Simulation summary

Within transition-state theory on rev-vdW-DF2//r²SCAN+rVV10 (no better than guessing on published processes), the initial uptake of WF6 with no inhibitor on disordered RuO2 layer on Ru(0001), with 3.8 OH per nm² (a model of ruthenium's native oxide) versus amorphous SiO2 with 4.1 OH per nm² (precursor at 10 Pa) (remark: this method missed its lab check on sticking probabilities; first steps on ideal surfaces, not a film's selectivity; one patch of a glass that a learned potential made; the limits are for a further step that takes 1 s or no time; the slab has a lower form; this approach missed its lab check on selectivity; uptake on oxidised Ru may be too low) is found to have a lower limit of log10 of the uptake rate on oxidised Ru over that on SiO2 (250 °C) of 2.9, a lower limit of log10 of the uptake rate on oxidised Ru over that on SiO2 (400 °C) of 2.2, a lower limit of log10 of the uptake rate on oxidised Ru over that on SiO2 (550 °C) of 2.0, a upper limit of log10 of the uptake rate on oxidised Ru over that on SiO2 (250 °C) of 5.3, a upper limit of log10 of the uptake rate on oxidised Ru over that on SiO2 (400 °C) of 4.3 and a upper limit of log10 of the uptake rate on oxidised Ru over that on SiO2 (550 °C) of 3.7.